Simulation summary

Cs2HgClBr3 (Immm), (100) surface, 5.4 Å film | HSE06 | surface energy: 0.09 J/m²
hexagonal Cu2 Nb1 (P6/mmm), (11-20) slab, 6.4 Å thick layer | HSE06 (remark: doubtful: it includes the strain energy of another functional's geometry) | surface energy: 2.20 J/m²
inverse Heusler Mn2CoGe, (110) slab, 8.0 Å thick layer | r2SCAN (remark: doubtful: it includes the strain energy of another functional's geometry) | surface energy: 1.00 J/m²
tetragonal La1 Pt3 Sb1 (I4mm), (100) slab, 10.4 Å thick layer | PBEsol | surface energy: 1.17 J/m²
orthorhombic As2 Ga5 P3 (Imm2), (100) slab, 3.9 Å thick layer | r2SCAN+D4 (remark: doubtful: it includes the strain energy of another functional's geometry) | surface energy: 0.76 J/m²
monoclinic K2 Pb1 Se1 Te1 (P21/m), (010) slab, 13.5 Å thick layer | r2SCAN+rVV10+SOC (remark: doubtful: it includes the strain energy of another functional's geometry) | surface energy: 0.30 J/m²
tetragonal Hf4 Rh5 Sc1 (P4/mmm), (101) slab, 12.6 Å thick layer | HSE12s (remark: doubtful: it includes the strain energy of another functional's geometry) | surface energy: 2.07 J/m²
tetragonal K1 Li1 Te2 Zn1 (I-4m2), (100) slab, 17.3 Å thick layer | PET-OMat-S (machine-learned potential) | surface energy: 0.30 J/m²
KN3 (R-3m), (11-20) surface, 10.3 Å film | HSE06 | surface energy: 0.16 J/m²
PtBi2 (Pnnm), (110) surface, 8.6 Å film | vdW-DF-cx (remark: doubtful: it includes the strain energy of another functional's geometry) | surface energy: 0.98 J/m²
cubic Ag1 Au1 Ca1 In1 (F-43m), (110) slab, 7.3 Å thick layer | PET-OMAD-S (machine-learned potential) | surface energy: 0.67 J/m²
monoclinic Au1 Bi1 Se3 Sr1 (P21/m), (010) slab, 12.2 Å thick layer | r2SCAN | surface energy: 0.32 J/m²
tetragonal Co4 Ge6 Hf1 (I-42m), (001) slab, 12.8 Å thick layer | r2SCAN | surface energy: 1.29 J/m²
tetragonal Cu1 Ru4 Zr5 (P4/mmm), (110) slab, 6.8 Å thick layer | HSE06 (remark: doubtful: it includes the strain energy of another functional's geometry) | surface energy: 2.22 J/m²
rhombohedral In1 Sb1 Sn1 (R3m), (11-20) slab, 8.5 Å thick layer | r2SCAN+SOC | surface energy: 0.37 J/m²
monoclinic Cu2 In4 Sr3 (C2/m), (110) slab, 17.2 Å thick layer | AM05 (remark: doubtful: it includes the strain energy of another functional's geometry) | surface energy: 0.71 J/m²
triclinic Ag7 Cu2 (P-1), (100) slab, 19.2 Å thick layer | PBEsol (remark: doubtful: a label or description may not fit the structure that was computed) | surface energy: 1.29 J/m²
tetragonal Ge1 Sc1 Te1 (P4/nmm), (100) slab, 13.4 Å thick layer | r2SCAN | surface energy: 0.96 J/m²
rhombohedral Cu1 Ru3 Ta2 Ti2 (R3m), (11-20) slab, 4.4 Å thick layer | r2SCAN+D3(BJ)-ATM (remark: doubtful: it includes the strain energy of another functional's geometry) | surface energy: 2.48 J/m²
Y5RuAg4 (P4/mmm), (101) surface, 10.3 Å film | r2SCAN | surface energy: 1.29 J/m²
cubic Cd3 Zr1 (Pm-3m), (111) slab, 10.0 Å thick layer | TM (remark: doubtful: it includes the strain energy of another functional's geometry) | surface energy: 1.37 J/m²
trigonal H6 Li1 Rb2 Rh1 (P-3m1), (11-20) slab, 8.9 Å thick layer | HISS (remark: doubtful: it includes the strain energy of another functional's geometry) | surface energy: 0.35 J/m²
IrCoCuAl (F-43m), (110) surface, 4.1 Å film | vdW-DF (remark: doubtful: it includes the strain energy of another functional's geometry) | surface energy: 1.82 J/m²
cubic Cl6 Pd1 Tl2 (Fm-3m), (111) slab, 11.2 Å thick layer | rSCAN (remark: doubtful: it includes the strain energy of another functional's geometry) | surface energy: 0.08 J/m²
hexagonal Ge6 Ni6 Y1 (P6/mmm), (10-11) slab, 7.7 Å thick layer | HISS (remark: doubtful: it includes the strain energy of another functional's geometry) | surface energy: 1.40 J/m²
orthorhombic Co2C (dicobalt carbide) (Pnnm), (001) slab, 4.3 Å thick layer | PBEsol | surface energy: 3.06 J/m²
Sc3RhGaAl2Sn2 (Amm2), (010) surface, 6.0 Å film | PET-OMat-S (machine-learned potential) | surface energy: 0.99 J/m²
orthorhombic Mg1 Te3 Zn2 (C2221), (110) slab, 11.8 Å thick layer | PBEsol | surface energy: 0.42 J/m²
tetragonal Ga1 Ir2 La1 Ti1 (I-4m2), (100) slab, 6.1 Å thick layer | PET-OMat-S (machine-learned potential) | surface energy: 1.34 J/m²
Nb5Te (Cmmm), (010) surface, 20.6 Å film | r2SCAN+SOC (remark: doubtful: it includes the strain energy of another functional's geometry) | surface energy: 2.88 J/m²
monoclinic B2 Ba2 Co1 O6 (C2/m), (100) slab, 8.3 Å thick layer | r2SCAN+rVV10 (remark: not the ground state; doubtful: it includes the strain energy of another functional's geometry) | surface energy: 0.91 J/m²
rhombohedral Ag1 Pd2 Y4 (R-3m), (10-11) slab, 12.6 Å thick layer | HSE06 (remark: doubtful: it includes the strain energy of another functional's geometry) | surface energy: 1.07 J/m²